{"formula": "amorphous Si3N4 with 4.3 NH2 and 4.3 NH per nm²", "case": "bis(ethylcyclopentadienyl)ruthenium adsorbed on a full inhibitor layer of 1,2-ethanedithiol (bound by ethanedithiol + NH2* → C2H5S2* + NH3; 3.4 per nm²), less one molecule per cell,, 1.16 nm² cell", "xc": "transition-state theory on HSE06-D3(BJ)//r2SCAN+rVV10", "remark": "not checked against measurements; one patch of a glass that a learned potential made; the reference layer relaxed to a lower form; the slab has a lower form; with estimated vibrations", "Arrhenius E_a for molecular desorption at 250 °C [eV]": 0.82, "log10 of the rate constant for non-dissociative desorption in s⁻¹ at 150 °C": 8.5, "log10 of the rate constant for non-dissociative desorption in s⁻¹ at 250 °C": 10.4, "log10 of the rate constant for non-dissociative desorption in s⁻¹ at 350 °C": 11.6}